* Al2O5V (#63), (001)-oriented surface, 14.3-Å-thick slab: DFT-r2SCAN surface energy σ 1.06 J m-2
* Rh2Si (#62), (100)-oriented surface, 8.0-Å-thick slab: r2SCAN+rVV10 surface energy σ 2.68 J m-2